With r²SCAN+rVV10, we obtain for Nb2CoS6 (P-1, triclinic) a Co-projected mean phonon frequency of 205 1/cm, a Nb-projected mean phonon frequency of 199 1/cm and a S-projected mean phonon frequency of 274 1/cm.
With r2SCAN, we obtain for Ir3Ba2O8 (C2/m, monoclinic) a Ba-projected mean phonon frequency of 104 1/cm, an Ir-projected mean phonon frequency of 185 1/cm and an O-projected mean phonon frequency of 449 1/cm.
With r2SCAN, we obtain for AgScHfS4 (Imma) an Ag-projected mean phonon frequency of 85 1/cm, a Sc-projected mean phonon frequency of 204 1/cm, a Hf-projected mean phonon frequency of 105 1/cm and a S-projected mean phonon frequency of 252 1/cm.
Calculations on CoMnGe (P3m1, trigonal) with r2SCAN yield a Mn-projected mean phonon frequency of 185 1/cm, a Co-projected mean phonon frequency of 184 1/cm and a Ge-projected mean phonon frequency of 180 1/cm.
Calculations on CrP (Pnma) with r2SCAN yield a Cr-projected mean phonon frequency of 238 1/cm and a P-projected mean phonon frequency of 301 1/cm.
Calculations on Mn(H2PO4)2·2H2O (P21/c, monoclinic) with r²SCAN+U+rVV10 yield a Mn-projected mean phonon frequency of 182 1/cm, a H-projected mean phonon frequency of 1642 1/cm, a P-projected mean phonon frequency of 632 1/cm and an O-projected mean phonon frequency of 486 1/cm.
Calculations on Magnéli phase V5O9 (P-1) with r²SCAN+U yield a V-projected mean phonon frequency of 294 1/cm and an O-projected mean phonon frequency of 423 1/cm.
Calculations on B33 PtHf (Cmcm, orthorhombic) with r2SCAN yield a Hf-projected mean phonon frequency of 118 1/cm and a Pt-projected mean phonon frequency of 109 1/cm.
With r2SCAN, we obtain for TiBaN2 (P4/nmm, tetragonal) a Ba-projected mean phonon frequency of 99 1/cm, a Ti-projected mean phonon frequency of 326 1/cm and a N-projected mean phonon frequency of 440 1/cm.
Calculations on SrMg2BiSb (P3m1) with r²SCAN+rVV10 yield a Sr-projected mean phonon frequency of 101 1/cm, a Mg-projected mean phonon frequency of 210 1/cm, a Bi-projected mean phonon frequency of 76 1/cm and a Sb-projected mean phonon frequency of 104 1/cm.
With r2SCAN, we obtain for CrBeNd3S7 (P63, hexagonal) a Nd-projected mean phonon frequency of 107 1/cm, a Be-projected mean phonon frequency of 465 1/cm, a Cr-projected mean phonon frequency of 226 1/cm and a S-projected mean phonon frequency of 240 1/cm.
Calculations on SrGe2B2O8 (Pnma, orthorhombic) with r2SCAN yield a Sr-projected mean phonon frequency of 132 1/cm, a Ge-projected mean phonon frequency of 312 1/cm, a B-projected mean phonon frequency of 814 1/cm and an O-projected mean phonon frequency of 525 1/cm.
With r2SCAN, we obtain for PdMgTeO6 (P-31c, trigonal) a Mg-projected mean phonon frequency of 258 1/cm, a Pd-projected mean phonon frequency of 281 1/cm, a Te-projected mean phonon frequency of 252 1/cm and an O-projected mean phonon frequency of 489 1/cm.
With r²SCAN+rVV10, we obtain for GaSrBaGeN (P21/m, monoclinic) a Ba-projected mean phonon frequency of 94 1/cm, a Sr-projected mean phonon frequency of 110 1/cm, a Ga-projected mean phonon frequency of 176 1/cm, a Ge-projected mean phonon frequency of 138 1/cm and a N-projected mean phonon frequency of 355 1/cm.
With r2SCAN, we obtain for Al4RhNi3 (P4/mmm, tetragonal) a Ni-projected mean phonon frequency of 167 1/cm, a Rh-projected mean phonon frequency of 178 1/cm and an Al-projected mean phonon frequency of 305 1/cm.
Calculations on K3PdH5 (P4/mbm) with r2SCAN yield a K-projected mean phonon frequency of 104 1/cm, a Pd-projected mean phonon frequency of 107 1/cm and a H-projected mean phonon frequency of 908 1/cm.